Relaxed structures from a DFT study of CO adsorbed on Ir(211) precovered with 5.5 O per nm²

They can include metastable forms and reference structures, such as a clean host or a free molecule. Learned potentials proposed many of the starting structures, and made any amorphous part.

A slab (CIr72O7), relaxed in rev-vdW-DF2 with the first 36 atoms held:
80
Lattice="10.5678 0 0 -2.1136 10.3543 0 0 0 25" pbc="T T F"
Ir 9.511 0.863 6
Ir 7.397 2.589 6
Ir 5.284 4.314 6
Ir 3.17 6.04 6
Ir 1.057 7.766 6
Ir -1.057 9.492 6
Ir 3.523 0 6.788
Ir 1.409 1.726 6.788
Ir -0.705 3.451 6.788
Ir 7.75 5.177 6.788
Ir 5.636 6.903 6.788
Ir 3.523 8.629 6.788
Ir 5.988 0.863 7.575
Ir 3.875 2.589 7.575
Ir 1.761 4.314 7.575
Ir -0.352 6.04 7.575
Ir 8.102 7.766 7.575
Ir 5.988 9.492 7.575
Ir 0 0 8.363
Ir 8.454 1.726 8.363
Ir 6.341 3.451 8.363
Ir 4.227 5.177 8.363
Ir 2.114 6.903 8.363
Ir 0 8.629 8.363
Ir 2.466 0.863 9.151
Ir 0.352 2.589 9.151
Ir 8.806 4.314 9.151
Ir 6.693 6.04 9.151
Ir 4.579 7.766 9.151
Ir 2.466 9.492 9.151
Ir 7.045 0 9.938
Ir 4.932 1.726 9.938
Ir 2.818 3.451 9.938
Ir 0.705 5.177 9.938
Ir -1.409 6.903 9.938
Ir 7.045 8.629 9.938
Ir 9.498 0.852 10.714
Ir 7.388 2.574 10.709
Ir 5.272 4.297 10.702
Ir 3.14 6.02 10.708
Ir 1.057 7.744 10.717
Ir -1.073 9.473 10.694
Ir 3.524 8.624 11.434
Ir 1.395 1.707 11.473
Ir 9.835 3.439 11.493
Ir 7.746 5.151 11.494
Ir 5.617 6.889 11.479
Ir 1.403 10.324 11.479
Ir 5.979 0.858 12.293
Ir 3.891 2.602 12.28
Ir 1.766 4.341 12.289
Ir -0.35 6.05 12.289
Ir 8.11 7.769 12.285
Ir 5.994 9.497 12.303
Ir 0.006 0.009 13.102
Ir 8.459 1.708 13.079
Ir 6.322 3.462 13.078
Ir 4.247 5.176 13.086
Ir -0.029 8.647 13.09
Ir 2.126 6.896 13.183
Ir 2.47 0.832 13.765
Ir 0.406 2.604 13.782
Ir 6.667 6.051 13.77
Ir 4.599 7.753 13.806
Ir 2.429 9.488 13.809
Ir 8.737 4.262 13.97
Ir 4.972 1.697 14.64
Ir 2.744 3.448 14.593
Ir 0.736 5.069 14.602
Ir 9.121 6.987 14.625
Ir 7.067 0.102 14.666
Ir 7.067 8.629 14.673
O 2.866 7.817 14.9
C 8.357 3.821 15.74
O -0.024 6.255 15.833
O 3.999 2.943 15.88
O 6.21 9.772 15.965
O 6.135 1.099 16.053
O 8.25 7.949 16.056
O 8.129 3.554 16.835

A slab (CIr72O7), relaxed in rev-vdW-DF2 with the first 36 atoms held:
80
Lattice="10.5678 0 0 -2.1136 10.3543 0 0 0 25" pbc="T T F"
Ir 9.511 0.863 6
Ir 7.397 2.589 6
Ir 5.284 4.314 6
Ir 3.17 6.04 6
Ir 1.057 7.766 6
Ir -1.057 9.492 6
Ir 3.523 0 6.788
Ir 1.409 1.726 6.788
Ir -0.705 3.451 6.788
Ir 7.75 5.177 6.788
Ir 5.636 6.903 6.788
Ir 3.523 8.629 6.788
Ir 5.988 0.863 7.575
Ir 3.875 2.589 7.575
Ir 1.761 4.314 7.575
Ir -0.352 6.04 7.575
Ir 8.102 7.766 7.575
Ir 5.988 9.492 7.575
Ir 0 0 8.363
Ir 8.454 1.726 8.363
Ir 6.341 3.451 8.363
Ir 4.227 5.177 8.363
Ir 2.114 6.903 8.363
Ir 0 8.629 8.363
Ir 2.466 0.863 9.151
Ir 0.352 2.589 9.151
Ir 8.806 4.314 9.151
Ir 6.693 6.04 9.151
Ir 4.579 7.766 9.151
Ir 2.466 9.492 9.151
Ir 7.045 0 9.938
Ir 4.932 1.726 9.938
Ir 2.818 3.451 9.938
Ir 0.705 5.177 9.938
Ir -1.409 6.903 9.938
Ir 7.045 8.629 9.938
Ir 9.501 0.849 10.71
Ir 7.387 2.574 10.708
Ir 5.272 4.295 10.707
Ir 3.143 6.022 10.713
Ir 1.05 7.749 10.715
Ir -1.075 9.468 10.691
Ir 3.518 8.624 11.437
Ir 1.396 1.712 11.467
Ir 9.838 3.438 11.489
Ir 7.745 5.147 11.497
Ir 5.611 6.884 11.483
Ir 1.399 10.33 11.476
Ir 5.977 0.859 12.291
Ir 3.886 2.606 12.303
Ir 1.757 4.317 12.293
Ir -0.339 6.041 12.292
Ir 8.124 7.781 12.276
Ir 5.99 9.498 12.28
Ir 0.031 0.009 13.104
Ir 8.465 1.702 13.082
Ir 6.324 3.452 13.072
Ir 4.253 5.155 13.086
Ir -0.028 8.668 13.091
Ir 2.095 6.879 13.187
Ir 2.48 0.866 13.77
Ir 0.349 2.551 13.765
Ir 6.712 6.12 13.788
Ir 4.565 7.741 13.804
Ir 2.439 9.482 13.803
Ir 8.745 4.244 13.97
Ir 7.071 0.097 14.642
Ir 0.732 5.1 14.637
Ir 9.081 6.957 14.599
Ir 7.062 8.581 14.591
Ir 4.98 1.681 14.658
Ir 2.775 3.462 14.664
O 2.832 7.8 14.896
C 8.351 3.801 15.736
O -0.224 6.393 15.849
O 4.104 2.851 15.921
O 6.339 9.701 15.898
O 6.149 1.028 16.062
O 1.843 4.412 16.071
O 8.111 3.532 16.828

A slab (CIr72O7), relaxed in rev-vdW-DF2 with the first 36 atoms held:
80
Lattice="10.5678 0 0 -2.1136 10.3543 0 0 0 25" pbc="T T F"
Ir 9.511 0.863 6
Ir 7.397 2.589 6
Ir 5.284 4.314 6
Ir 3.17 6.04 6
Ir 1.057 7.766 6
Ir -1.057 9.492 6
Ir 3.523 0 6.788
Ir 1.409 1.726 6.788
Ir -0.705 3.451 6.788
Ir 7.75 5.177 6.788
Ir 5.636 6.903 6.788
Ir 3.523 8.629 6.788
Ir 5.988 0.863 7.575
Ir 3.875 2.589 7.575
Ir 1.761 4.314 7.575
Ir -0.352 6.04 7.575
Ir 8.102 7.766 7.575
Ir 5.988 9.492 7.575
Ir 0 0 8.363
Ir 8.454 1.726 8.363
Ir 6.341 3.451 8.363
Ir 4.227 5.177 8.363
Ir 2.114 6.903 8.363
Ir 0 8.629 8.363
Ir 2.466 0.863 9.151
Ir 0.352 2.589 9.151
Ir 8.806 4.314 9.151
Ir 6.693 6.04 9.151
Ir 4.579 7.766 9.151
Ir 2.466 9.492 9.151
Ir 7.045 0 9.938
Ir 4.932 1.726 9.938
Ir 2.818 3.451 9.938
Ir 0.705 5.177 9.938
Ir -1.409 6.903 9.938
Ir 7.045 8.629 9.938
Ir 9.502 0.834 10.726
Ir 7.385 2.573 10.7
Ir 5.274 4.299 10.714
Ir 3.157 6.023 10.703
Ir 1.048 7.759 10.696
Ir -1.087 9.473 10.711
Ir 1.405 1.727 11.431
Ir 9.846 3.429 11.516
Ir 7.747 5.147 11.492
Ir 5.622 6.877 11.47
Ir 3.507 8.61 11.468
Ir 1.381 10.344 11.481
Ir 5.989 0.865 12.289
Ir 3.881 2.59 12.303
Ir 1.748 4.311 12.291
Ir -0.345 6.046 12.28
Ir 8.117 7.783 12.289
Ir 5.992 9.506 12.287
Ir 8.432 1.72 13.067
Ir 6.324 3.457 13.078
Ir 4.226 5.182 13.099
Ir 2.118 6.911 13.109
Ir 0.027 8.618 13.085
Ir -2.097 10.342 13.186
Ir 2.479 0.849 13.803
Ir 0.371 2.564 13.797
Ir 6.71 6.083 13.784
Ir 4.547 7.745 13.764
Ir 2.456 9.472 13.765
Ir 8.775 4.246 13.964
Ir 6.991 0.011 14.638
Ir 0.799 5.182 14.63
Ir 9.078 6.936 14.598
Ir 7.033 8.52 14.599
Ir 4.955 1.699 14.666
Ir 2.852 3.553 14.668
O 0.749 0.881 14.917
C 8.4 3.789 15.732
O -0.195 6.44 15.847
O 6.26 9.64 15.886
O 6.157 1.04 16.042
O 4.108 2.853 15.957
O 1.914 4.532 16.063
O 8.178 3.505 16.823

A slab (CIr72O7), relaxed in rev-vdW-DF2 with the first 36 atoms held:
80
Lattice="10.5678 0 0 -2.1136 10.3543 0 0 0 25" pbc="T T F"
Ir 9.511 0.863 6
Ir 7.397 2.589 6
Ir 5.284 4.314 6
Ir 3.17 6.04 6
Ir 1.057 7.766 6
Ir -1.057 9.492 6
Ir 3.523 0 6.788
Ir 1.409 1.726 6.788
Ir -0.705 3.451 6.788
Ir 7.75 5.177 6.788
Ir 5.636 6.903 6.788
Ir 3.523 8.629 6.788
Ir 5.988 0.863 7.575
Ir 3.875 2.589 7.575
Ir 1.761 4.314 7.575
Ir -0.352 6.04 7.575
Ir 8.102 7.766 7.575
Ir 5.988 9.492 7.575
Ir 0 0 8.363
Ir 8.454 1.726 8.363
Ir 6.341 3.451 8.363
Ir 4.227 5.177 8.363
Ir 2.114 6.903 8.363
Ir 0 8.629 8.363
Ir 2.466 0.863 9.151
Ir 0.352 2.589 9.151
Ir 8.806 4.314 9.151
Ir 6.693 6.04 9.151
Ir 4.579 7.766 9.151
Ir 2.466 9.492 9.151
Ir 7.045 0 9.938
Ir 4.932 1.726 9.938
Ir 2.818 3.451 9.938
Ir 0.705 5.177 9.938
Ir -1.409 6.903 9.938
Ir 7.045 8.629 9.938
Ir 9.492 0.846 10.698
Ir 7.388 2.579 10.716
Ir 5.271 4.295 10.705
Ir 3.152 6.026 10.698
Ir 1.035 7.755 10.704
Ir -1.063 9.459 10.717
Ir 1.409 10.35 11.434
Ir 1.399 1.699 11.48
Ir 9.842 3.441 11.497
Ir 7.742 5.152 11.49
Ir 5.623 6.884 11.469
Ir 3.494 8.619 11.475
Ir 5.992 0.863 12.303
Ir 3.87 2.586 12.298
Ir 1.771 4.325 12.279
Ir -0.35 6.055 12.275
Ir 8.105 7.776 12.286
Ir 5.992 9.5 12.293
Ir 10.546 0.018 13.085
Ir 8.46 1.715 13.073
Ir 6.324 3.457 13.076
Ir 4.232 5.194 13.102
Ir 2.129 6.889 13.093
Ir 0.006 8.609 13.186
Ir 2.438 0.857 13.808
Ir 0.383 2.552 13.773
Ir 6.654 6.047 13.771
Ir 4.565 7.756 13.761
Ir 2.483 9.467 13.805
Ir 8.802 4.277 14.001
Ir 2.87 3.418 14.644
Ir 0.658 5.231 14.595
Ir -1.378 6.821 14.599
Ir 6.985 8.66 14.64
Ir 4.952 1.823 14.662
Ir 4.953 10.333 14.663
O 0.749 9.543 14.901
C 8.403 3.762 15.745
O 6.225 1.143 15.947
O 1.903 4.662 15.871
O 8.379 7.946 15.863
O 6.161 9.689 16.046
O 4.034 2.823 16.058
O 8.171 3.46 16.83

A slab (Ir72O6), relaxed in rev-vdW-DF2 with the first 36 atoms held:
78
Lattice="10.5678 0 0 -2.1136 10.3543 0 0 0 25" pbc="T T F"
Ir 9.511 0.863 6
Ir 7.397 2.589 6
Ir 5.284 4.314 6
Ir 3.17 6.04 6
Ir 1.057 7.766 6
Ir -1.057 9.492 6
Ir 3.523 0 6.788
Ir 1.409 1.726 6.788
Ir -0.705 3.451 6.788
Ir 7.75 5.177 6.788
Ir 5.636 6.903 6.788
Ir 3.523 8.629 6.788
Ir 5.988 0.863 7.575
Ir 3.875 2.589 7.575
Ir 1.761 4.314 7.575
Ir -0.352 6.04 7.575
Ir 8.102 7.766 7.575
Ir 5.988 9.492 7.575
Ir 0 0 8.363
Ir 8.454 1.726 8.363
Ir 6.341 3.451 8.363
Ir 4.227 5.177 8.363
Ir 2.114 6.903 8.363
Ir 0 8.629 8.363
Ir 2.466 0.863 9.151
Ir 0.352 2.589 9.151
Ir 8.806 4.314 9.151
Ir 6.693 6.04 9.151
Ir 4.579 7.766 9.151
Ir 2.466 9.492 9.151
Ir 7.045 0 9.938
Ir 4.932 1.726 9.938
Ir 2.818 3.451 9.938
Ir 0.705 5.177 9.938
Ir -1.409 6.903 9.938
Ir 7.045 8.629 9.938
Ir 9.499 0.85 10.714
Ir 7.383 2.57 10.705
Ir 5.268 4.299 10.7
Ir 3.14 6.02 10.712
Ir 1.05 7.734 10.721
Ir -1.074 9.473 10.697
Ir 3.523 8.625 11.435
Ir 1.399 1.704 11.473
Ir 9.845 3.432 11.47
Ir 7.735 5.161 11.469
Ir 5.61 6.894 11.478
Ir 1.402 10.325 11.482
Ir 5.983 0.862 12.295
Ir 3.895 2.602 12.284
Ir 1.773 4.34 12.295
Ir -0.348 6.059 12.293
Ir 8.108 7.777 12.29
Ir 5.995 9.496 12.303
Ir 0.005 0.013 13.103
Ir 8.458 1.732 13.103
Ir 6.35 3.465 13.108
Ir 4.255 5.171 13.087
Ir -0.027 8.651 13.09
Ir 2.127 6.897 13.181
Ir 2.471 0.834 13.769
Ir 0.38 2.608 13.78
Ir 8.775 4.302 13.768
Ir 6.682 6.029 13.763
Ir 4.598 7.751 13.806
Ir 2.434 9.489 13.809
Ir 4.982 1.693 14.638
Ir 2.723 3.451 14.599
Ir 0.703 5.052 14.605
Ir 9.098 6.931 14.634
Ir 7.072 0.109 14.665
Ir 7.073 8.615 14.666
O 2.864 7.817 14.902
O 3.991 2.934 15.867
O -0.079 6.19 15.865
O 6.213 9.76 15.955
O 6.128 1.083 16.062
O 8.259 7.937 16.05
